DFT results

tantalum at the Σ9 (114)[1-10] symmetric tilt grain boundary in fcc rhodium (on the most open Rh site of the GB, 1 solute/1.23 nm²) was studied in r2SCAN meta-GGA (remark: this method missed its lab check), where its segregation energy from a substitutional site in bulk Rh (negative if bound) equals -0.41 eV.